First-principles data

Within r2SCAN, Lu3Os (Pnma) is found to have a r2SCAN product λ⟨ω²⟩ of EPC constant and mean square phonon frequency of 34 meV² and a logarithmic average phonon frequency ω_log in r2SCAN of 8.6 meV.
Within r2SCAN, Ti2AlN (P63/mmc) is found to have a r2SCAN product λ⟨ω²⟩ of EPC constant and mean square phonon frequency of 498 meV² and a logarithmic average phonon frequency ω_log in r2SCAN of 36.0 meV.
Within r2SCAN, Pb2La4I3 (P-3m1) is found to have a r2SCAN product λ⟨ω²⟩ of EPC constant and mean square phonon frequency of 28 meV² and a logarithmic average phonon frequency ω_log in r2SCAN of 8.9 meV.
Pr4Ge2I3 (P-3m1) was studied in r2SCAN, where its r2SCAN product λ⟨ω²⟩ of EPC constant and mean square phonon frequency equals 46 meV² and its logarithmic average phonon frequency ω_log in r2SCAN equals 11.4 meV.
Within r2SCAN, TiAlGe (Cmcm) is found to have a r2SCAN product λ⟨ω²⟩ of EPC constant and mean square phonon frequency of 225 meV² and an ω_log of 23.4 meV.
Within r2SCAN, ZrW7 (P4/mmm) is found to have a r2SCAN product λ⟨ω²⟩ of EPC constant and mean square phonon frequency of 93 meV² and a logarithmic average phonon frequency ω_log in r2SCAN of 18.5 meV.
Within r2SCAN, Ag3Al (R3) is found to have a r2SCAN product λ⟨ω²⟩ of EPC constant and mean square phonon frequency of 58 meV² and a logarithmic average phonon frequency ω_log in r2SCAN of 12.7 meV.
La3B2N4 (Immm) was studied in r2SCAN, where its r2SCAN product λ⟨ω²⟩ of EPC constant and mean square phonon frequency equals 491 meV², its logarithmic average phonon frequency ω_log in r2SCAN equals 29.4 meV and its clean-limit depairing current density equals 0.00 MA/cm².
Sc3AsTe2 (C2/c) was studied in r2SCAN, where its r2SCAN product λ⟨ω²⟩ of EPC constant and mean square phonon frequency equals 114 meV² and its logarithmic average phonon frequency ω_log in r2SCAN equals 16.0 meV.
Pt2CuAl (P4/mmm) was studied in r2SCAN, where its r2SCAN product λ⟨ω²⟩ of EPC constant and mean square phonon frequency equals 47 meV² and its logarithmic average phonon frequency ω_log in r2SCAN equals 11.5 meV.
YCoGa3Ge (I4mm) was studied in r2SCAN, where its r2SCAN product λ⟨ω²⟩ of EPC constant and mean square phonon frequency equals 94 meV² and its logarithmic average phonon frequency ω_log in r2SCAN equals 13.4 meV.
Within r2SCAN, Ho6BeS5 (C2/m) is found to have a r2SCAN product λ⟨ω²⟩ of EPC constant and mean square phonon frequency of 214 meV² and an ω_log of 17.8 meV.
Within r2SCAN, Hf3Nb2B6 (Cmmm) is found to have a r2SCAN product λ⟨ω²⟩ of EPC constant and mean square phonon frequency of 665 meV² and an ω_log of 35.5 meV.
Within r2SCAN, Sc6Bi5Te (C2/m) is found to have a r2SCAN product λ⟨ω²⟩ of EPC constant and mean square phonon frequency of 55 meV² and a logarithmic average phonon frequency ω_log in r2SCAN of 16.6 meV.
Sc5TiN6 (C2/m) was studied in r2SCAN, where its r2SCAN product λ⟨ω²⟩ of EPC constant and mean square phonon frequency equals 667 meV² and its logarithmic average phonon frequency ω_log in r2SCAN equals 45.4 meV.
Sc3IrB7 (Cmcm) was studied in r2SCAN, where its r2SCAN product λ⟨ω²⟩ of EPC constant and mean square phonon frequency equals 730 meV² and its logarithmic average phonon frequency ω_log in r2SCAN equals 41.4 meV.